We ran rev-vdW-DF2 on an ordered monolayer of the carboxylic acid C11H5F17O2 (R-COOH → RCOO* + H*, R = 1H,1H,2H,2H-perfluorodecyl, H* on a surface anion) on clean rutile GeO₂(110) (coverage 2.24 molecules nm⁻², 2 per surface cell) (remark: sensitive to the slab's thickness) and found that its no. of gauche bonds in tails is 0 per cell, its average number of molecule–surface bonds is 2 per molecule and its average O(molecule)–Ge(surface) bond distance is 2.01 angstrom. When an ordered monolayer of the thiol C11H25NS (R-SH → RS* + ½ H2, R = 11-aminoundecyl) on clean silver (111) surface (coverage 5.56 molecules nm⁻², 2 per surface cell) is calculated with rev-vdW-DF2 (remark: without the metal adatoms that real thiolates bind), the no. of gauche bonds in tails is 0 per cell, the average number of molecule–surface bonds is 2.5 per molecule and the average S(molecule)–Ag(surface) bond distance is 2.55 angstrom. We ran rev-vdW-DF2 on an ordered monolayer of the amine C8H19N (R-NH2 → RNH2*, R = octyl) on bare tetragonal SrTiO3(001), SrO-ended (4.95 molecules per nm², 3 per cell) and found that its no. of gauche bonds in tails is 0 per cell, its average number of molecule–surface bonds is 1 per molecule and its average N(molecule)–Sr(surface) bond distance is 2.72 angstrom. When an ordered monolayer of the phosphonic acid C6H6F9O3P (R-PO(OH)2 → RPO3H* + H*, R = 1H,1H,2H,2H-perfluorohexyl, H* on a surface anion) on clean rutile SnO₂(110) (coverage 2.33 molecules nm⁻², 1 per surface cell) is calculated with rev-vdW-DF2 (remark: sensitive to the slab's thickness; protons moved, so the layer isn't quite the equation's product), the no. of gauche bonds in tails is 0 per cell, the average number of molecule–surface bonds is 2 per molecule and the average O(molecule)–Sn(surface) bond distance is 2.08 angstrom. We ran rev-vdW-DF2 on an ordered monolayer of the carboxylic acid C11H5F17O2 (R-COOH → RCOO* + H*, R = 1H,1H,2H,2H-perfluorodecyl, H* on a surface anion) on clean (100) facet of MgO (coverage 2.84 molecules nm⁻², 1 per surface cell) and found that its no. of gauche bonds in tails is 0 per cell, its average number of molecule–surface bonds is 2 per molecule and its average O(molecule)–Mg(surface) bond distance is 2.09 angstrom. When an ordered monolayer of the thiol C4H10S (R-SH → RS* + ½ H2, R = butyl) on clean (100) facet of ZrN (coverage 3.18 molecules nm⁻², 1 per surface cell) is calculated with rev-vdW-DF2, the no. of gauche bonds in tails is 0 per cell, the average number of molecule–surface bonds is 2 per molecule and the average S(molecule)–Zr(surface) bond distance is 2.75 angstrom. When an ordered monolayer of the carboxylic acid C12H25NO2 (R-COOH → RCOO* + ½ H2, R = 11-aminoundecyl) on clean cobalt (0001) surface (coverage 4.76 molecules nm⁻², 1 per surface cell) is calculated with rev-vdW-DF2, the no. of gauche bonds in tails is 0 per cell, the average number of molecule–surface bonds is 2 per molecule and the average O(molecule)–Co(surface) bond distance is 1.98 angstrom. We ran rev-vdW-DF2 on an ordered monolayer of the phosphonic acid C18H39O3P (R-PO(OH)2 → RPO3H* + ½ H2, R = octadecyl) on clean titanium (0001) surface (coverage 3.85 molecules nm⁻², 2 per surface cell) (remark: r2SCAN+rVV10's magnetism here may be an artefact; a packing that reacted further is lower, so the layer may not last; without spin, though the layer may be magnetic) and found that its no. of gauche bonds in tails is 0 per cell, its average number of molecule–surface bonds is 4 per molecule and its average O(molecule)–Ti(surface) bond distance is 2.23 angstrom. We ran rev-vdW-DF2 on an ordered monolayer of the carboxylic acid C13H26O2 (R-COOH → RCOO* + ½ H2, R = dodecyl) on clean copper (110) surface (coverage 4.46 molecules nm⁻², 2 per surface cell) and found that its no. of gauche bonds in tails is 0 per cell, its average number of molecule–surface bonds is 2 per molecule and its average O(molecule)–Cu(surface) bond distance is 1.94 angstrom. When an ordered monolayer of the carboxylic acid C13H26O2 (R-COOH → RCOO* + ½ H2, R = dodecyl) on clean (110) facet of NiAl (coverage 3.46 molecules nm⁻², 2 per surface cell) is calculated with rev-vdW-DF2, the no. of gauche bonds in tails is 0 per cell, the average number of molecule–surface bonds is 2 per molecule and the average O(molecule)–Al(surface) bond distance is 1.90 angstrom. We ran rev-vdW-DF2 on an ordered monolayer of the sulfonic acid C4H10O3S (R-SO3H → RSO3* + ½ H2, R = butyl) on bare TiN(100) (3.2 molecules per nm², 2 per cell) and found that its no. of gauche bonds in tails is 0 per cell, its average number of molecule–surface bonds is 2 per molecule and its average O(molecule)–Ti(surface) bond distance is 2.10 angstrom. When an ordered monolayer of the carboxylic acid C13H26O2 (R-COOH → RCOO* + H*, R = dodecyl, H* on a surface anion) on bare GaN(10-10) (4.06 molecules per nm², 2 per cell) is calculated with rev-vdW-DF2, the no. of gauche bonds in tails is 0 per cell, the average number of molecule–surface bonds is 1.5 per molecule and the average O(molecule)–Ga(surface) bond distance is 1.95 angstrom. When an ordered monolayer of the aminosilane C8H21NSi (O-H* + R-SiMe2(NMe2) → O-SiMe2R* + HNMe2, R = butyl) on hydroxylated alpha-Al₂O₃(11̄02), 4.1 terminal OH nm⁻² and 4.1 bridging OH nm⁻² (coverage 2.05 molecules nm⁻², 1 per surface cell) is calculated with rev-vdW-DF2, the no. of gauche bonds in tails is 0 per cell, the average number of molecule–surface bonds is 1 per molecule and the length of the bond between the molecule's silicon atom and the surface oxygen atom is 1.66 angstrom. We ran rev-vdW-DF2 on an ordered monolayer of the alkyne C14H26 (R-C≡CH → RCC* + ½ H2, R = dodecyl) on clean tantalum (110) surface (coverage 5.21 molecules nm⁻², 2 per surface cell) and found that its no. of gauche bonds in tails is 0 per cell, its average number of molecule–surface bonds is 6 per molecule and its average C(molecule)–Ta(surface) bond distance is 2.23 angstrom. When an ordered monolayer of the alkyne C12H5F17 (Si-H* + R-C≡CH → Si-CH=CHR*, R = 1H,1H,2H,2H-perfluorodecyl) on (110) face of Si with one Si–H bond per top-layer atom (coverage 3.19 molecules nm⁻², 2 per surface cell) is calculated with rev-vdW-DF2, the no. of gauche bonds in tails is 0 per cell, the average number of molecule–surface bonds is 1 per molecule and the average C(molecule)–Si(surface) bond distance is 1.88 angstrom. We ran rev-vdW-DF2 on an ordered monolayer of the carboxylic acid C11H5F17O2 (R-COOH → RCOO* + ½ H2, R = 1H,1H,2H,2H-perfluorodecyl) on clean aluminum (111) surface (coverage 2.42 molecules nm⁻², 1 per surface cell) and found that its no. of gauche bonds in tails is 0 per cell, its average number of molecule–surface bonds is 2 per molecule and its average O(molecule)–Al(surface) bond distance is 1.92 angstrom. When an ordered monolayer of the phosphonic acid C10H6F17O3P (R-PO(OH)2 → RPO3H* + ½ H2, R = 1H,1H,2H,2H-perfluorodecyl) on clean iridium (111) surface (coverage 2.62 molecules nm⁻², 1 per surface cell) is calculated with rev-vdW-DF2, the no. of gauche bonds in tails is 1 per cell, the average number of molecule–surface bonds is 2 per molecule and the average O(molecule)–Ir(surface) bond distance is 2.13 angstrom. We ran rev-vdW-DF2 on an ordered monolayer of the silanetriol C10H7F17O3Si (O-H* + R-Si(OH)3 → O-Si(OH)2R* + H2O, R = 1H,1H,2H,2H-perfluorodecyl) on α-quartz SiO2(10-10) with 7.6 vicinal silanols per nm² (coverage 3.82 molecules nm⁻², 1 per surface cell) (remark: the silanes aren't cross-linked) and found that its no. of gauche bonds in tails is 0 per cell, its average number of molecule–surface bonds is 1 per molecule and its length of the bond between the molecule's silicon atom and the surface oxygen atom is 1.70 angstrom. We ran rev-vdW-DF2 on an ordered monolayer of the aminosilane C15H33NSi (O-H* + R-SiMe2(NMe2) → O-SiMe2R* + HNMe2, R = undec-10-enyl) on 4H-SiC(0001) surface with 1 ML OH (one per outermost Si atom) (coverage 2.04 molecules nm⁻², 1 per surface cell) (remark: on the hexagonally stacked one of this polytype's two terraces; the reference surface relaxed to a lower form) and found that its no. of gauche bonds in tails is 0 per cell, its average number of molecule–surface bonds is 1 per molecule and its length of the bond between the molecule's silicon atom and the surface oxygen atom is 1.68 angstrom. We ran rev-vdW-DF2 on an ordered monolayer of the phosphonic acid C11H25O4P (R-PO(OH)2 → RPO3H* + H*, R = 11-hydroxyundecyl, H* on a surface anion) on bare rutile TiO2(110) (2.61 molecules per nm², 1 per cell) (remark: sensitive to the slab's thickness) and found that its no. of gauche bonds in tails is 0 per cell, its average number of molecule–surface bonds is 2 per molecule and its average O(molecule)–Ti(surface) bond distance is 2.04 angstrom. When an ordered monolayer of the thiol C10H5F17S (R-SH → RS* + ½ H2, R = 1H,1H,2H,2H-perfluorodecyl) on unpassivated tetragonal W₂N(001) slab with the β-Mo₂N structure (coverage 2.73 molecules nm⁻², 1 per surface cell) is calculated with rev-vdW-DF2, the no. of gauche bonds in tails is 0 per cell, the average number of molecule–surface bonds is 2 per molecule and the average S(molecule)–W(surface) bond distance is 2.52 angstrom. We ran rev-vdW-DF2 on an ordered monolayer of the thiol C12H26S (R-SH → RS* + H*, R = dodecyl, H* on a surface anion) on uncoated beta-Ga₂O₃(010) (coverage 1.46 molecules nm⁻², 1 per surface cell) and found that its no. of gauche bonds in tails is 0 per cell, its average number of molecule–surface bonds is 2 per molecule and its average S(molecule)–Ga(surface) bond distance is 2.38 angstrom. When an ordered monolayer of the phosphonic acid C18H39O3P (R-PO(OH)2 → RPO3H* + H*, R = octadecyl, H* on a surface anion) on clean hexagonal La₂O₃(0001) (coverage 3.74 molecules nm⁻², 2 per surface cell) is calculated with rev-vdW-DF2 (remark: protons moved, so the layer isn't quite the equation's product; includes a rearrangement of the surface), the no. of gauche bonds in tails is 0 per cell, the average number of molecule–surface bonds is 6 per molecule and the average O(molecule)–La(surface) bond distance is 2.61 angstrom. When an ordered monolayer of the alcohol C18H38O (R-OH → RO* + ½ H2, R = octadecyl) on clean rhodium (111) surface (coverage 5.36 molecules nm⁻², 1 per surface cell) is calculated with rev-vdW-DF2, the no. of gauche bonds in tails is 0 per cell, the average number of molecule–surface bonds is 2 per molecule and the average O(molecule)–Rh(surface) bond distance is 2.12 angstrom.